We ran RPBE//rev-vdW-DF2 on splitting of CHNH* into co-products CH* and NH* on the (111) face of iridium (remark: not checked against measurements) and found that its reaction energy for separately adsorbed reactants and products is -0.49 eV.
When Ni5Al3 [Cmmm, No. 65] (r2SCAN structure, axes c < a < b) is calculated with DFT-r2SCAN, the specific Sharvin conductance, (111) plane is 0.619 ×10¹⁵ S/m².
When dissociative electron attachment to gas-phase SiF4(NH3) yielding F⁻ and SiF3(NH3) is calculated with PBE0-D3(BJ)//ωB97X-D3(BJ) (remark: not checked against measurements), the 0 K thermochemical threshold energy is 3.37 eV.
We ran harmonic transition-state theory on RPBE//rev-vdW-DF2 on the reaction Mo((CH3)3CN)2(N(CH3)2)2* → Mo((CH3)3CN)2(CH3NCH2)(N(CH3)2)* + H* on Mo/N-terminated β-Mo2N(001) (remark: the program warned about an electronic state) and found that its log10(k1/s⁻¹), forward step, T = 200 °C is 3.6, its log10(k1/s⁻¹), forward step, T = 300 °C is 5.2, its log10(k1/s⁻¹), forward step, T = 400 °C is 6.3, its log10 of the reverse rate constant in s⁻¹ at 300 °C, per site at unit coverages is 5.0 and its log10 of the reaction probability per incident gas molecule at 300 °C is -12.2.
When a free-standing 1.78 nm thick (110) film of Mo [Im-3m] (8 atomic layers, with 7.1 H atoms/nm² adsorbed in an ordered layer on the top face) is calculated with PBEsol on rescaled r²SCAN geometries (remark: not checked against measurements), the [E(slab + n H) − E(slab) − (n/2) E(H2)]/n without ZPE is -0.89 eV.
When the Nb vacancy (V(Nb)) in niobium disilicide (NbSi2) [P6_222, No. 180] is calculated with RPBE + dilute-defect thermodynamics (remark: the same calculation in r2SCAN missed its lab check on diffusion in compounds), the effective formation energy at 300 °C in the stoichiometric crystal is 2.21 eV, the apparent activation energy of defect formation at 300 °C for a 0.2 at.% Nb excess is 4.38 eV and the apparent activation energy of defect formation at 300 °C for a 0.2 at.% Si excess is 0.15 eV.
We ran HSE06 ΔSCF on r²SCAN geometries on substitutional Os on the Al site (Os(Al)) in alpha-aluminum oxide [R-3c, No. 167] (charge -1, atom: Al with 6 O at 1.79 to 2.01 Å, 3.3 Å from the defect) (remark: such values missed their lab check, which had only other elements) and found that its Al 2p core-level shift relative to the perfect crystal is -0.54 eV.
When the gas-phase dissociative ionization e⁻ + Mo(MeCp)(NO) → Mo(NO) + MeCp⁺ + 2 e⁻ is calculated with PBE0-D3(BJ)//ωB97X-D3(BJ) (remark: not checked against measurements; a ground state's spin is unsure), the 0 K thermochemical threshold energy is 11.37 eV.
We ran r²SCAN+rVV10 with HSE06 band edges on substitutional Sb on the Ge site (Sb(Ge)) in cristobalite-like germanium diselenide [I-42d, No. 122] (remark: a charge may not be stable; this method missed its lab check on levels) and found that its ZPL (e⁻ capture at q = 0) is 1.25 eV, its relaxation energy E_rel (electron capture, initial charge 0) is 0.40 eV, its mean energy of the phonons coupled to electron capture by a center of charge 0 is 21 meV, its lower bound on the HR factor for electron capture at charge 0 is 19.6, its classical barrier for nonradiative electron capture in the 0 charge state is 0.44 eV and its luminescence band width at 300 K for capture of an electron by the defect with charge 0 is 0.35 eV.
When the reaction O-H* + HfCl4 → O-HfCl3* + HCl at a full inhibitor layer of (dimethylamino)trimethylsilane (bound by SiMe3(NMe2) + H* → SiC3H9* + C2H7N; 2.5 per nm²) on a-Si2N2O (NH2: 1.7 nm⁻², OH: 3.4 nm⁻², NH: 3.4 nm⁻²) (1.18 nm² cell) is calculated with ωB97M-V//r²SCAN+rVV10 (remark: not checked against measurements; from a constrained structure, not a true saddle; its edge-sharing tetrahedra may be unusually reactive; one patch of a glass that a learned potential made; the slab has a lower form), the ETS relative to the separated reactants is 1.47 eV, the activation energy from the adsorbed state is 2.26 eV and the change in transition-state energy on inhibition, inhibited minus uninhibited, most favourable site on each surface is 2.38 eV.
We ran RPBE on r²SCAN geometries on substitutional Ni on the Ti site (Ni(Ti)) in titanium disilicide (TiSi2) [Fddd, No. 70] (remark: not checked against measurements) and found that its heat of solution of nickel (references: bulk Ni and bulk Ti) is 1.97 eV.
When Sb_Sn substitutional impurity in free-standing monolayer SnS with a puckered honeycomb lattice is calculated with dielectric-dependent range-separated hybrid r²SCAN (remark: the defect holds the carrier little better than the perfect sheet does; an unsure charge correction; such values missed their lab check), the (-/2-) defect level above the top of the valence band is 3.00 eV, the (-/2-) defect level below the bottom of the conduction band is 0.08 eV and the absolute (-1/-2) transition level (vacuum level = 0) is -2.67 eV.
We ran DFT (LDA) on wurtzite GaN with B on 6.25% of the cation sites (stress-free, one quasi-random Ga45B3N48 cell, uniform polarization reversal through the layered hexagonal structure) (remark: the same calculation in r2SCAN+rVV10 missed its lab check; real films switch at far lower fields) and found that its intrinsic Ec from the steepest slope of the path (forward) is 39.2 MV/cm and its intrinsic coercive field for backward switching, from the steepest slope of the energy path is 39.2 MV/cm.
We ran PBEsol + Boltzmann transport with a constant mean free path on Ni2B [I4/mcm] (r2SCAN structure) (remark: the same calculation in r2SCAN missed its lab check) and found that its apparent carrier density 1/(e·abs(⟨RH⟩)) at 295 K is 14.9 ×10²² cm⁻³ and its 295 K Hall mobility per nm of MFP is 0.542 cm² V⁻¹ s⁻¹.
When an O atom (bonded to 1 Ga and 2 Zn at 1.81 to 2.04 Å) in amorphous InGaZnO4 (cooled at 3 K/ps) (defect-free, quenched sample 5) is calculated with HSE06 on r²SCAN geometries (remark: such values missed their lab check; a learned potential made the glass), the ¹⁷O QCC (C_Q) is 4.51 MHz.
We ran LAK on rubidium hexabromoantimonate(IV) (Rb2SbBr6) [Fm-3m, No. 225] (r2SCAN structure) (remark: without dispersion, so weakly bound layers or chains may lie too far apart) and found that its specific Sharvin conductance, (001) plane is 0.102 ×10¹⁵ S/m², its specific Sharvin conductance, (110) plane is 0.117 ×10¹⁵ S/m² and its specific Sharvin conductance, (111) plane is 0.123 ×10¹⁵ S/m².
When a C atom (in a molecule with no bond to the surface; bonded to 3 H and Hf; C-Hf 2.24 Å) of intact adsorbed HfCp2Me2 on a-SiO2 functionalized with OH at 4.1 groups/nm² (coverage 0.69 per nm²) is calculated with r²SCAN+rVV10 (remark: one small patch, and a learned potential made the glass; the surface is metastable, as it has a lower form), the shortest C–H bond is 1.09 Å, the maximum C–H bond length is 1.10 Å and the vertical offset Δz from the highest non-H atom of the pre-adsorption surface is -1.2 Å.
We ran PBEsol on rescaled r²SCAN geometries (VASP) on Cd substituting for In at an intrinsic stacking fault (ISF) on (111) in indium(III) arsenide (InAs) [F-43m, No. 216] (charge -1) (remark: not checked against measurements; uncertain by about 0.005 eV from the potential step across the fault) and found that its dopant segregation energy at the site closest to the fault plane, taken from the side of the polar fault with the lower dopant energy, negative values meaning segregation is favored is 0.025 eV and its dopant segregation energy at the most favorable site near the fault, taken from the side of the polar fault with the lower dopant energy, negative values meaning segregation is favored is 0.006 eV.
When the reaction OH(surface) + HBr(g) → Br(surface) + H2O(g) on hydroxyl-covered β-Ga2O3(010) (5.8 bridging and 5.8 terminal OH/nm²) after OH-to-Br ligand exchange at 0.7 sites/nm² (1.37 nm² cell) is calculated with r²SCAN+rVV10 (remark: not checked against measurements), the cumulative average reaction energy up to this coverage, starting from zero is -0.72 eV.
When the gas-phase ion-pair formation e⁻ + MoCpMe(CO)3 → MoCp(CO)3⁺ + CH3⁻ + e⁻ is calculated with B2GP-PLYP-D3(BJ)//ωB97X-D3(BJ) (remark: not checked against measurements), the 0 K thermochemical threshold energy is 9.35 eV.
When a free-standing (100) slab of nonpolar orthorhombic (Pbcn) HfO2 with 6 cation layers (indexed on a 4.9 × 5.7 × 5.2 Å cell, at +3% biaxial strain, bare) is calculated with r²SCAN+rVV10 (remark: not checked against measurements), the surface energy (mean of both faces, relative to the equally strained crystal) is 2.05 J/m², the excess energy over the strain-free bulk monoclinic polymorph (P21/c) is 830.7 meV per cation, the relative energy of the identically strained bulk counterpart (unstrained monoclinic P21/c bulk taken as zero) is 158.1 meV per cation and the absolute vacuum-level difference between the two surfaces is 0.00 eV.
We ran r²SCAN + T-matrix and Boltzmann transport on substitutional C on the Mg site (C(Mg)) in rock-salt magnesia (charge -2, 2 unpaired electrons, C relaxed off the site, like an interstitial beside a vacancy, no free-carrier scattering, 1e20 defects/cm³) (remark: this method missed its lab check on dopants that give free carriers; leaves out scattering by the defect's spin or reorientation) and found that its lattice thermal conductivity at 300 K with defect scattering from the mass difference only is 51.5 W/(m K).
When MoCl5 adsorbed on a full inhibitor layer of pyridine (bound by pyridine → C5H4N* + ½ H2; 4.7 per nm²) on clean copper (111) surface (1.48 nm² cell) is calculated with transition-state theory on r²SCAN+rVV10 (remark: not checked against measurements; each molecule is taken to wait as the bound ion; the adsorbed precursor is ionized, so this holds only at about one per cell; with estimated vibrations), the activation energy for molecular desorption from the Arrhenius equation at 400 °C is 2.37 eV, the log10 of the frequency factor for molecular desorption in s⁻¹ at 400 °C is 16.8, the lg(k_des/s⁻¹), molecular desorption, T = 250 °C is -6.0, the lg(k_des/s⁻¹), molecular desorption, T = 400 °C is -0.9 and the lg(k_des/s⁻¹), molecular desorption, T = 550 °C is 2.3.
When R-stacked bilayer WSe2 halfway between the AbA BcB and AbA CaC stackings (under a vertical pressure of 0.5 GPa, sites lettered from the bottom, anions in capitals) is calculated with optB86b-vdW (remark: not checked against measurements; sensitive to the choice of valence shells), the stacking energy (enthalpy) relative to AbA BcB is 19.16 meV per unit cell and the interlayer separation measured between the facing planes of atoms is 3.244 Å.